First-principles data

- ordered Cd₀.₅Zn₀.₅S₀.₇₅Se₀.₂₅ (space group P2), neutral Zn vacancy defect (Vac(Zn)) (next to 4 S), 32-atom supercell: hybrid DFT (HSE06) calculated width of the largest electronic gap close to EF 2.353 eV, calculated HOMO-LUMO gap 0.000 eV
- AgPd₈ZnZr₂ (space group I4mm), two solute atoms far from each other: r2SCAN+SOC density of states within about 0.4 eV of the Fermi energy 0.200 states/eV per atom
- ordered In₀.₆Ga₀.₄As₀.₂Sb₀.₈ (space group Imm2): hybrid DFT (HSE06) (remark: doubtful: the gap is so narrow that the bands may be inverted) me* 0.02 m_0
- Se₂TeY₂(010) (space group Immm), film 8.4 angstroms in thickness: DFT (r2SCAN) E_vac − E_CBM 3.55 eV
- GeSi6C (space group R3m), P substituting for Ge, 1 in 4: DFT-PBEsol density of states within about 0.4 eV of the Fermi energy 0.143 states/eV per atom
- Ni₃Si₄Ti₂(110) (space group Cmce), film 9.4 angstroms in thickness: DFT-PBEsol surface energy γ 2.09 J m-2
- Ni₅O₈ (space group R3̄m), F substituting for O (F(O)) (3-fold site), 1-in-16 replacement: DFT (r2SCAN) density of states within about 0.4 eV of the Fermi energy 0.367 states/eV per atom, spin polarisation of the electronic states near the Fermi level 45.84 %, net μ_spin per cell 8.948 μB, maximum local spin moment 1.637 μB
- C₃W₄ (space group R3̄m): DFT (r2SCAN) density of states within about 0.2 eV of the Fermi energy 0.448 states/eV per atom
- MgAgCu2 (space group I-4m2), (100) surface, 9.6 Å film: DFT (LDA) E_vac − EF 4.24 eV
- niobium(III) nitride (space group P6̄2m), neutral interstitial N (Nᵢ), 36-atom supercell: r2SCAN+SOC density of states within about 0.4 eV of the Fermi energy 0.098 states/eV per atom
- Ag₃GaTe₄ (space group I4̄2m), neutral B interstitial defect (Bᵢ), 32-atom supercell: SOGGA density of states within about 0.4 eV of the Fermi energy 0.479 states/eV per atom
- Al₂InSe₃ (space group C2/m): PET-OMAD-S+D3(BJ) (machine-learned potential) modulus of rigidity (Hill average) 16.06 GPa, polycrystalline Young's modulus (Hill) 41.21 GPa, highest Γ-point phonon frequency of the simulation cell 426.6 1/cm, Poisson's ratio (Hill) 0.283
- AgCuGeHgS₄ (space group I4̄), Pt substituting for Cu (Pt(Cu)), 1-in-4 replacement: BLYP (remark: doubtful: it includes the strain energy of another functional's geometry) substitution energy E_sub 1.44 eV
- S₂Se₃TeZr₃ (space group Cm), isolated sheet, thickness 1 layer: HSE06+D3 cleaving energy 0.23 J m-2
- V3Ir4Al8 (space group Pm-3m), neutral Ir vacancy (14-fold site), 30-atom cell: DFT (r2SCAN) (remark: doubtful: the run may have ended in a false, metastable or unconverged electronic or spin state) average outward displacement of the defect's nearest neighbors -0.075 angstrom, greatest distance moved by any host atom 0.869 angstrom
- SrCu3Ge2 (space group P63/mmc), neutral Ge vacancy, 36-atom cell: DFT-PBEsol density of states within about 0.4 eV of the Fermi energy 0.401 states/eV per atom
- ordered In₀.₇₅Al₀.₂₅As₀.₂₅Sb₀.₇₅ (space group Amm2), Pb substituting for Al (Pb(Al)), 1-in-4 replacement: DFT (r2SCAN) unit cell dimension a 4.529 angstrom, lattice parameter b 9.047 angstrom, cell parameter along the c axis 12.79 angstrom, doped-site bond distance d_avg, averaged over the 4 nearest neighbours 2.951 angstrom, change in cell volume per atom 2.455 %
- cesium hexachloroselenate(IV) (space group Fm3̄m), (110)-oriented surface, film 7.3 angstroms in thickness: DFT-PBEsol E_vac − E_VBM 6.78 eV
- PtRh(101̄1) (space group R3̄m), film 4.7 angstroms in thickness: r2SCAN+SOC (remark: doubtful: it includes the strain energy of another functional's geometry) surface energy γ 2.12 J m-2
- Y2FeCo3Si4 (space group P-4m2), Rh substituting for Co (site 2 of 3), 1 in 12: DFT-PBEsol density of states within about 0.4 eV of the Fermi energy 0.578 states/eV per atom
- CoFe₂ (space group P3̄m1): hybrid DFT (HSE06) density of states within about 0.4 eV of the Fermi energy 0.352 states/eV per atom, spin polarisation of the electronic states near the Fermi level -39.19 %, maximum local spin moment 3.103 μB
- Al₂BiFeO₆ (space group R3), neutral O vacancy defect (Vac(O)) (3-fold site), 40-atom cell, μi = μi(pure element): DFT-PBEsol (remark: not the ground state; doubtful: a label or description may not fit the structure that was computed) formation energy 3.23 eV
- AuSr₄Zn₃ (space group Pmm2): DFT-PBEsol density of states within about 0.4 eV of the Fermi energy 0.791 states/eV per atom
- LuAgSn (space group P-62m), Au substituting for Ag, 16.7% Au: DFT (r2SCAN) density of states within about 0.4 eV of the Fermi energy 0.158 states/eV per atom
- Al₄PtSi(101̄0) (space group R3̄m), film 3.7 angstroms in thickness: optB88-vdW density of states within about 0.2 eV of the Fermi energy 0.426 states/eV per atom
- MnPdTe₂ (space group R3m): rVV10 (remark: without LO-TO splitting) highest Γ-point phonon frequency 222 1/cm
- Ti3Ni (space group Pm-3n), Hf substituting for Ti, 1 in 24: DFT (r2SCAN) unit cell dimension a 4.935 angstrom, doped-site bond distance d_avg, averaged over the 14 nearest neighbours 2.905 angstrom, change in cell volume per atom 1.111 %
- ordered Cd₀.₅Zn₀.₅S₀.₂₅Te₀.₇₅ (space group Pm): hybrid DFT (HSE06) calculated width of the largest electronic gap close to EF 1.608 eV, calculated HOMO-LUMO gap 1.608 eV
- PtRu₆(100) (space group C2/m), film 8.8 angstroms in thickness: DFT-PBEsol mean distance to the closest neighbouring atom 2.573 angstrom, slab thickness d between the centres of the outermost atoms 8.035 angstrom, minimum distance between any two atoms 2.531 angstrom
- ordered Sn₂Mg₀.₅Zn₀.₅O₃ (space group Pm): DFT (r2SCAN) me* 0.46 m_0
- AtCd₄Cl₇ (space group P1): hybrid DFT (HSE06) (remark: doubtful: it relaxed to a cell whose proportions differ from the given one's by over 8%) ΔEf -1.17 eV per atom
- Bi₂F₁₂Zn, neutral F vacancy defect (Vac(F)) (site 1 of 6) in a sheet, 30-atom supercell: DFT (r2SCAN) calculated width of the largest electronic gap close to EF 4.156 eV, calculated HOMO-LUMO gap 0.115 eV